We ran hybrid DFT (HSE06) on Ti<sub>2</sub>ScN in R3m (on the lattice of Ti2InN) and found that its theoretical bandgap energy is 0.0 eV.
We ran evGW0@r²SCAN on Sc3AsS3 in Cm and found that its theoretical bandgap energy is 3.3 eV.
When RhCoHgAl in F-43m (on the lattice of RhCoZnAl) is calculated with DFT (LDA), the theoretical bandgap energy is 0.0 eV.
We ran TM on ordered Mg<sub>0.5</sub>Cd<sub>0.5</sub>Sn<sub>2</sub>O<sub>3</sub> in Pm (-2% biaxial strain in the (001) plane) and found that its theoretical bandgap energy is 0.0 eV.
We ran r²SCAN0 on orpiment (arsenic trisulfide) (+2% biaxial strain in the (010) plane) and found that its theoretical bandgap energy is 3.7 eV. In experiments on unstrained As2S3 (monoclinic, P21/c), the band gap is 2.5 eV.
When La<sub>3</sub>B<sub>2</sub>C<sub>2</sub>O<sub>2</sub> in C2/m is calculated with AM05, the theoretical bandgap energy is 0.0 eV.
When CuZrPO<sub>5</sub> in C2/c is calculated with hybrid DFT (HSE06), the theoretical bandgap energy is 3.9 eV.
We ran PBE0-1/3+SOC on rubidium dibromoiodide in R-3m and found that its theoretical bandgap energy is 4.1 eV.
We ran hybrid DFT (HSE06) on lithium permanganate in Cmcm and found that its theoretical bandgap energy is 2.8 eV.
We ran hybrid DFT (HSE06) on Hf2O3 in C2/m and found that its theoretical bandgap energy is 0.0 eV.
When SrCu2O2 in I41/amd (+2.25% uniaxial strain along [110], other dimensions held) is calculated with hybrid DFT (HSE06), the theoretical bandgap energy is 3.2 eV. Measurements on unstrained SrCu2O2 (tetragonal, I41/amd) find a band gap of 3.3 eV (direct).
We ran HSE06+D3 on SeO2 in Pmc21 (-1.5% biaxial strain in the (100) plane) and found that its theoretical bandgap energy is 5.2 eV.